At the LAK on r²SCAN geometries level, an O atom (bonded to 1 In, 1 Ga and 1 Zn; 3.20 Å from the defect) at an O vacancy holding one H (charge +1; as H on metal; the missing O was bonded to 1 Ga and 3 Zn; nearest metals Ga at 1.7 Å, Zn at 2.0 Å, Zn at 2.3 Å, Zn at 2.6 Å and Ga at 3.8 Å) in low-density amorphous InGaZnO$_{4}$ (4.75 g/cm³) (remark: such values missed their lab check; a learned potential made the glass) shows a ¹⁷O QCC (C_Q) of 4.00 MHz.